Simulation summary

When Al4CoRu3 (space group Im-3m) is calculated with RPBE (remark: doubtful), the electronic density of states near the Fermi level (within about 0.4 eV) is 0.719 states/eV per atom.

We ran r2SCAN on Zn substituting for Cu (site 3 of 3) in AuCuSn2 (space group P3m1) (1 in 9) (remark: doubtful) and found that its electronic density of states near the Fermi level (within about 0.4 eV) is 0.296 states/eV per atom.

When Au2InGa2 (space group P63/mmc) is calculated with r2SCAN, the electronic density of states near the Fermi level (within about 0.4 eV) is 0.324 states/eV per atom.

We ran LDA on Sb incorporated on the Se sublattice (site 2 of 4) in HfMoSe₄ (space group P3̄m1) (with 4.17% antimony) and found that its electronic density of states near the Fermi level (within about 0.4 eV) is 0.308 states/eV per atom.

We ran PBEsol on O incorporated on the N sublattice (site 1 of 2) in Ta₃CN₂ (space group Cm) (sublattice concentration 1/12) and found that its electronic density of states near the Fermi level (within about 0.4 eV) is 0.368 states/eV per atom.

We ran rev-vdW-DF2 on CrVSe₂Te₂ (space group P6̄m2) and found that its electronic density of states near the Fermi level (within about 0.4 eV) is 0.658 states/eV per atom, its spin polarization near the Fermi level is -7.38 % and its maximum atom-resolved spin moment is 0.780 Bohr magnetons.

When Hf₃AsPS₃ (space group P6̄) is calculated with revPBE, the electronic density of states near the Fermi level (within about 0.4 eV) is 0.173 states/eV per atom.

We ran PBEsol on Ti₂CSi (space group Pmm2) ((001) biaxial strain ε∥ = +0.8%, ordered-cell indexing) and found that its electronic density of states near the Fermi level (within about 0.4 eV) is 0.639 states/eV per atom.

We ran optB86b-vdW on Li (metallic lithium) (space group Cmcm) and found that its electronic density of states near the Fermi level (within about 0.4 eV) is 0.470 states/eV per atom.

We ran PBEsol on Mg incorporated on the Ga sublattice (site 1 of 6) in Ga₆N₃P₂As (space group P3m1) (with 16.7% magnesium) and found that its electronic density of states near the Fermi level (within about 0.4 eV) is 0.161 states/eV per atom.

We ran MS2 on Nb incorporated on the Ti sublattice in Heusler TiFe₂Sn (with 25% niobium) and found that its electronic density of states near the Fermi level (within about 0.4 eV) is 0.340 states/eV per atom, its spin polarization near the Fermi level is 83.11 %, its M_tot per cell is 0.960 Bohr magnetons and its maximum atom-resolved spin moment is 0.185 Bohr magnetons.

When Ge incorporated on the Si sublattice (4-fold site) in LaPt₂Si₂ (space group P4/nmm) (with 25% germanium) is calculated with PBEsol, the electronic density of states near the Fermi level (within about 0.4 eV) is 0.510 states/eV per atom.